Calculated properties

AuIn5S4Se4 in P-42m
functional: DFT-LDA
remark: doubtful: it includes the strain energy of another functional's geometry
E_f: -0.5 eV per atom

HfTiNi2Cu2In2 in I-4
functional: vdW-DF2
density of states within about 0.4 eV of the Fermi energy: 0.599 states/eV per atom

RuIrNi3Al5 in P-1, P-1 chemical order, 67% hetero-pairs
functional: PET-OMat-S (machine-learned potential)
E_f: -0.6 eV per atom

ScCu2TaO6 in R3
functional: r2SCAN meta-GGA
calculated VBM–CBM gap: 0.0 eV

Al2Ga3N3As2 in C2, (001) in-plane biaxial strain of -3%
functional: DFT (PBEsol)
calculated VBM–CBM gap: 0.7 eV

AgCu2O4 in Imma, -1.5% (010) biaxial strain, out-of-plane dimension fixed
functional: r2SCAN meta-GGA
density of states within about 0.4 eV of the Fermi energy: 0.432 states/eV per atom
elastic strain energy: 3.941 meV per atom
average in-plane normal stress (+ tensile, − compressive): -2.963 GPa

Pb4CdS4Te in I4/m, uniaxially strained by +1% along [100], zero transverse strain
functional: r2SCAN meta-GGA
elastic strain energy: 0.685 meV per atom
uniaxial tensile stress (negative in compression): 0.899 GPa

Sc6WO12 in R-3, -2% uniaxial strain along [1-100]
functional: HSE06 hybrid DFT
calculated lowest direct band-gap energy E_dir: 4.865 eV
elastic strain energy: 2.746 meV per atom
uniaxial tensile stress (negative in compression): -3.678 GPa